DFT results

## PbRbAs (space group P6_3mc)
DFT (PBEsol) results
single-crystal elastic constant C13: 13.90 GPa
single-crystal elastic constant C33: 31.04 GPa
single-crystal elastic constant C44: 13.14 GPa
Poisson's ratio (Voigt–Reuss–Hill average): 0.263
polycrystalline longitudinal elastic wave velocity v_l: 2.594 km s⁻¹
isotropic aggregate V_S: 1.472 km s⁻¹

## Hf2SiNi4Ge4 (space group Immm)
r2SCAN meta-GGA results
V/N: 14.8 Å3/atom